Calculated properties

WGeO4 [P4/mmm], under an applied pressure of 6 GPa by PBEsol → average volume per atom 9.3 Å³/atom
C6H5NO3 [P2_1/m], under an applied pressure of 1 GPa by HSE06+D3 → computed minimum vertical band gap 3.978 eV, harmonic mean of the directional hole effective masses 2.033 m0